When ordered Ba0.5Sr0.5CuSi2 [C2/m] (2/2 superlattice) is calculated with HSE06, the energy of formation is -0.28 eV/atom.